Calculated properties

Compound & System & Theory & Remark & Result \\
\hline
2H-tungsten diselenide & copper-on-tungsten substitution (Cu_W) & r2SCAN+rVV10 with HSE06 band edges & less sure for a partly filled d or f shell; this method missed its lab check & (-/0) charge transition level above the VBM 0.62 eV; (-/0) charge transition level below the CBM 0.88 eV; (2-/-) charge transition level above the VBM 1.16 eV; (2-/-) charge transition level below the CBM 0.34 eV \\
Σ3 (0001) twin boundary in corundum Al2O3 & - & hybrid DFT (HSE06) & not checked against measurements & ideal work of separation 2.78 J/m2 \\
amorphous mixed oxide of indium, gallium and zinc in the atomic proportions 3:1:2 & In atom (bonded to 5 O; 3.78 Å from the defect) at an O vacancy (charge +2; the missing O was bonded to 3 In; nearest metals In at 2.1 Å, In at 2.2 Å, In at 2.6 Å, In at 2.7 Å and Zn at 3.6 Å) & DFT (r2SCAN) & such values missed their lab check, which had only other elements; a learned potential made the glass; the sign means little, as η is near 1 & ¹¹⁵In C_Q -83 MHz; asymmetry parameter η of the electric field gradient tensor 0.96 \\
Si(100)-(2×1) slab fully Br-capped at the dimers, one Br per dimer atom & etch step (*Si)2(*SiBr)SiBr + HBr(g) → (*Si)(*SiBr)SiBr2 + *SiH (HBr breaking the Si-Si back bond), 1.18 nm² supercell & HSE06-D3(BJ)//r2SCAN+rVV10 & r2SCAN+rVV10 missed its lab check on barriers; a higher saddle may lie on the way; other bonds change too & intrinsic barrier from the adsorbed state 2.18 eV; transition-state energy relative to the separated reactants 1.96 eV; overall barrier (largest rise from any state to a later one) 2.18 eV \\